Computed values

When the reaction Ti-O + H2 → Ti-H + H-O of one molecule with one Ti-O bond in vitreous TiO<sub>2</sub> (reaction product for a single bond of length 1.87 Å selected for low TS energy, target Ti bound to 5 O, departing O bound to 3 Ti at 101° and 124° from the bond) is calculated with r2SCAN+rVV10 (remark: a learned potential made the glass; other bonds change too; reducing the cations instead may be far more favourable; the attacked bond doesn't fully break), the Bader charge on Ti at the site of attack is 2.26 e, the net Bader charge on the departing O is -1.31 e, the Bader charge of the molecule's attacking hydrogen is -0.49 e and the Bader charge q(H) of the transferred atom is 0.68 e. When the reaction Ti-O + H2O → Ti-OH + H-O of one molecule with one Ti-O bond in vitreous TiSi<sub>2</sub>O<sub>6</sub> (at one 1.79 Å bond picked as typical, with the attacked Ti bonded to 4 O, and the leaving O to 1 Si and 1 Ti at an angle of 165° to the bond, at the transition state) is calculated with r2SCAN+rVV10 (remark: a learned potential made the glass; other bonds change too; the attacked bond doesn't fully break), the Bader charge on Ti at the site of attack is 2.29 e, the net Bader charge on the departing O is -1.47 e, the net Bader charge on the reacting molecule's O is -1.23 e and the Bader charge q(H) of the transferred atom is 0.67 e. When the reaction Ti-O + H2O → Ti-OH + H-O of one molecule with one Ti-O bond in vitreous SrTiO<sub>3</sub> (at one 1.76 Å bond picked for a low transition state, with the attacked Ti bonded to 5 O, and the leaving O to 1 Ti and 2 Sr at angles of 96° and 141° to the bond, before the molecule comes) is calculated with r2SCAN+rVV10 (remark: a learned potential made the glass), the Bader charge on Ti at the site of attack is 2.22 e and the net Bader charge on the departing O is -1.22 e.